Computed values

When an O atom (bonded to 1 In and 3 Zn; 3.49 Å from the defect) at an O vacancy holding one H (charge +1; as H on metal; the missing O was bonded to 3 In and 1 Zn; nearest metals Zn at 2.0 Å, In at 2.3 Å, In at 2.4 Å, In at 2.8 Å and In at 2.8 Å) in In-Ga-Zn oxide (amorphous, 5:1:6 metal atomic ratio) is calculated with r2SCAN (remark: not checked against measurements; a learned potential made the glass; without the cell's charged background, about 0.2 eV higher per unit of positive charge; with the core hole its sign may differ), the initial-state O 1s binding-energy shift (relative to its element's mean in the defect-free film) is -0.14 eV and the initial-state O 1s binding-energy shift (relative to the same atom without the defect) is -0.06 eV.

When the (Si<sub>Al</sub> + Si<sub>Al</sub>) complex in alpha-Al<sub>2</sub>O<sub>3</sub> (space group R-3c) (charge +1, spin 1/2, about C1 symmetry, nucleus: O with 1 Si at 1.70 Å and 2 Al at 1.85 to 1.96 Å, 2.45 Å from the atom with the most spin) is calculated with r2SCAN on HSE06 geometries (remark: this charge is never the stable one), the net spin on the atom (in its Voronoi cell) is 0.084 electrons.

When an In atom (bonded to 5 O; 3.91 Å from the defect) at interstitial H (charge +1; as a hydroxyl; nearest metals Ga at 2.4 Å, In at 2.8 Å, Ga at 2.8 Å, In at 3.0 Å and Ga at 3.1 Å) in non-crystalline In-Ga oxide of metal composition In:Ga = 1:2 is calculated with r2SCAN (remark: such values missed their lab check, which had only other elements; a learned potential made the glass; the sign means little, as η is near 1), the quadrupole coupling C_Q of ¹¹⁵In is -191 MHz and the field-gradient asymmetry η is 0.95.

We ran HSE06 on F occupying the oxygen site in underdense a-InGaZnO<sub>4</sub> (ρ = 4.75 g cm⁻³) (mean over 3 sites with 1 In + 1 Ga around the defect's anion) (remark: a learned potential made the glass; not checked against measurements; a lower hop is often missed; one hop doesn't show how mobile it is) and found that its lowest single-hop barrier (charge +1, F moves to another place) is 1.36 eV.

We ran binary-encounter-Bethe (BEB) theory on G0W0 levels//ωB97X-D3(BJ) on gaseous BMe2Et (name: ethyldimethylborane) (remark: not checked against measurements) and found that its total electron-impact ionization cross section at 12 eV is 0.231 Å², its total electron-impact ionization cross section at 15 eV is 1.55 Å², its total electron-impact ionization cross section at 20 eV is 5.10 Å², its total electron-impact ionization cross section at 30 eV is 10.1 Å², its total electron-impact ionization cross section at 50 eV is 14.0 Å² and its total electron-impact ionization cross section at 70 eV is 14.7 Å².

When one Nb adatom on free-standing monolayer 1H-MoS<sub>2</sub> with one Mo replaced by Re is calculated with rev-vdW-DF2 on r2SCAN+rVV10 geometries (remark: the same calculation in r2SCAN+rVV10 missed its lab check; a lower state that displaces an atom of the sheet isn't counted), the binding energy (at its deepest site, against the free atom, positive if bound) is 5.18 eV and the energy relative to an adatom on the pristine sheet (at its deepest site) is -2.21 eV.

We ran HSE06 on r2SCAN geometries on an In atom (bonded to 6 O; to 5 O without the defect; 2.85 Å from the defect) at interstitial H (charge -1; as a hydroxyl; nearest metals In at 2.6 Å, Zn at 2.8 Å, In at 2.8 Å, In at 2.9 Å and In at 3.0 Å) in In-Ga-Zn oxide (amorphous, 3:1:1 metal atomic ratio) (remark: such values missed their lab check, which had only other elements; a learned potential made the glass; it may ionize in a larger cell; metals trap two of the electrons, and in HSE06 such forms are almost never as stable as charge +1; includes a lasting rearrangement of the glass) and found that its quadrupole coupling C_Q of ¹¹⁵In is -242 MHz.

When Ga,V-codoped polar orthorhombic HfO<sub>2</sub> (Pca2₁) with 9.38% Ga and 9.38% V on the cation sites (unstressed, disorder represented by a single Hf<sub>26</sub>Ga<sub>3</sub>V<sub>3</sub>O<sub>64</sub> quasirandom cell) is calculated with r2SCAN+rVV10, the effective coordination number of O is 3.0 and the mean bond length of O is 2.053 Å.